Calculated properties

At the r2SCAN level, Ba₂Ag₅BiSe₆ in C2/m shows an E_f of -0.9 eV per atom.

At the BEEF-vdW level, WMoSiGe₃ in Cm (-0.5% uniaxial strain along [100]) shows a density of states within about 0.2 eV of the Fermi energy of 0.177 states/eV per atom.

At the OFR2 level, Sc4AsSb2Bi in P2/m (-3.6% biaxial strain in the (001) plane) shows a calculated VBM–CBM gap of 0.0 eV.

At the r2SCAN level, GaSbO₄ in P2₁/c shows a total (electronic + ionic) dielectric constant of 12.

According to r2SCAN, LaCuSeTe in R-3m has a volume of 27 Å^3/atom.

At the PBEsol level, Nb₂MoSi₆ in C222 shows an E_f of -0.6 eV per atom.

According to PET-MAD-S 1.6 (machine-learned potential), Na4BaSb2 in R-3m has a Hill shear modulus of 17.93 GPa, an isotropic Young's modulus in the Voigt–Reuss–Hill (VRH) scheme of 42.87 GPa, an elastic stiffness coefficient c11 of 55.28 GPa, an elastic stiffness coefficient c12 of 13.43 GPa, an elastic stiffness coefficient c13 of 9.48 GPa and an elastic stiffness coefficient c33 of 39.39 GPa.

At the r2SCAN level, SmBi₂O₄Cl in P4/mmm (remark: doubtful: the cell isn't fully relaxed) shows a maximum site-projected spin moment of 4.958 μB.

At the r2SCAN0 level, CdGaSbSe in R3m (-2% biaxial strain in the (0001) plane) shows a calculated smallest valence-to-conduction band gap at the same k-point of 1.693 eV.

At the MS-PBEl level, In₃AsS₃ in Cm (+4.5% uniaxial strain along [001]) shows a calculated smallest valence-to-conduction band gap at the same k-point of 0.477 eV.

According to LDA, Y₂InTaO₇ in Ama2 has a harmonic average of the effective mass of holes over crystal directions of 2.178 mₑ.

At the r2SCAN level, Nb4AsP3 in C2 (-1.5% biaxial strain in the (001) plane) shows a volume of 16 Å^3/atom.